{"compound": "4H-SiC", "space_group": "P63mc", "system": "Os on Si's site, 4H polytype, charge +1, spin 1/2, on the quasi-cubic site of Si, about Cs symmetry, nucleus: Si with 4 C at 1.87 to 1.91 Å, 3.11 Å from the atom with the most spin, mean of 4 alike", "method": "DD-PBE0 on HSE06 geometries", "remark": "the isotropic part lacks core polarization", "²⁹Si a_iso [MHz]": -28.5, "anisotropic ²⁹Si hyperfine constant b (A∥ = a + 2b) [MHz]": -3.97}
{"compound": "diamond cubic Si", "system": "Cl interstitial, charge 0, spin 1/2, about C2 symmetry, nucleus: Si with 4 Si at 2.34 to 2.36 Å, 5.43 Å from the atom with the most spin, mean of 2 alike", "method": "HSE", "remark": "the cell is far too small for this state; sensitive to the k-mesh; the isotropic part lacks core polarization", "²⁹Si a_iso [MHz]": -20.0, "anisotropic ²⁹Si hyperfine constant b (A∥ = a + 2b) [MHz]": -0.81}